DFT results

[r²SCAN+U] Cu₂O₅Ti (space group #63): cell volume per atom = 11 Å3/atom
[r2SCAN] Be₂Co₂FeSi (space group #164) (remark: the magnetic order is undecided): magnetization M = 0.2 Bohr magnetons per atom
[r2SCAN] NbRh2Pd (space group R-3m): cell volume per atom = 15 Å3/atom
[r2SCAN] CoFeIrPt (space group #131): crystal density = 15.64 g cm⁻³, energy relative to competing phases = 46 meV per atom, energy of cohesion = 5.71 eV/atom, DOS(E_F) = 0.46 per eV per atom
[r2SCAN] AgCu₂S₄Sb (space group #121): shear modulus = 22 GPa, Young's modulus of elasticity = 59 GPa
[r²SCAN+rVV10] CMg₂N₄Ti (space group #12): cell volume per atom = 10 Å3/atom
[r2SCAN] AlCoGa₄ (space group #140): incompressibility = 101 GPa
[r2SCAN] La2Ni2In (space group Pbam): heat of formation = -0.4 eV/atom
[r²SCAN+rVV10] As₄PtSi₂ (space group #147): cell volume per atom = 21 Å3/atom
[r2SCAN] Zn4CO (space group P-3m1): magnetization M = 0.0 Bohr magnetons per atom
[r2SCAN] As₅Ca₃InW (space group #186): heat of formation = -0.5 eV/atom
[r²SCAN+rVV10] TlAgCd2Te3 (space group P63/mmc), (11-22) surface: γ_surf = 0.3 J m⁻²
[r2SCAN] Co2Ni6Cu2H5 (space group Cmmm): incompressibility = 191 GPa
[r2SCAN] SrCr3Si (space group Pmmn): heat of formation = -0.2 eV/atom
[r2SCAN] Cr₄LuScSi₄ (space group #12): magnetization M = 0.0 Bohr magnetons per atom
[r2SCAN] GeRu₂ (space group #62): crystal density = 11.06 g cm⁻³, energy relative to competing phases = 98 meV per atom, energy of cohesion = 5.57 eV/atom, DOS(E_F) = 0.79 per eV per atom
[HSE06] H₆IrMgNa (space group #215): calculated band-gap energy = 4.8 eV
[r2SCAN] Se₄Sr₂Th (space group #14): cell volume per atom = 30 Å3/atom
[r2SCAN] Fe₂MnV₄ (space group #139): shear modulus = 82 GPa, Young's modulus of elasticity = 199 GPa
[r2SCAN] CrGeTi (space group #62): site magnetic moment (max.) = 2.64 Bohr magnetons, J_s = 0.00 T, magnitude of the spin polarisation P at the Fermi energy = 0.00 %, energy gain of the FM state over the most stable alternative spin configuration = -265 meV per magnetic atom
[r²SCAN+rVV10] BiNaSn₂Te₄ (space group #123): cell volume per atom = 31 Å3/atom
[r²SCAN+U+rVV10] Co₃O₅Te (space group #1): cell volume per atom = 12 Å3/atom
[r2SCAN] Cs12Ag2S5 (space group I4/mmm): heat of formation = -0.9 eV/atom
[r2SCAN] Cr₄FeLiS₈ (space group #216): magnetization M = 0.5 Bohr magnetons per atom
[r2SCAN] O₄SiV₂ (space group #70): heat of formation = -2.4 eV/atom
[r2SCAN] Al₂HfOs₄Ta (space group #123), (312)-oriented surface: γ_surf = 3.1 J m⁻²
[LDA] Ti2RuCu2 (space group I4/mmm), (105) surface: work function Φ = 4.6 eV
[r²SCAN+rVV10] AlNb₂ScTe₆ (space group #44): magnetization M = 0.0 Bohr magnetons per atom
[r2SCAN] Al₁₅CrTi₁₆ (space group #123): magnetization M = 0.1 Bohr magnetons per atom
[r²SCAN+rVV10] HgI₆W (space group #2): heat of formation = -0.2 eV/atom
[r²SCAN+DMFT at 600 K with a fixed double counting, paramagnetic] As₈Mn₇Ni₈Ta (space group #216), double counting: fixed, kelvin: 600: energy gap from paramagnetic DMFT = 0.0 eV, DMFT long-time local moment along one axis in the paramagnetic state, maximum over sites = 3.84 Bohr magnetons, largest single-axis instantaneous local moment from dynamical mean-field theory = 3.95 Bohr magnetons
[r2SCAN] GaMnSi (space group #74): site magnetic moment (max.) = 2.32 Bohr magnetons, J_s = 0.00 T, magnitude of the spin polarisation P at the Fermi energy = 0.00 %, energy gain of the FM state over the most stable alternative spin configuration = -99 meV per magnetic atom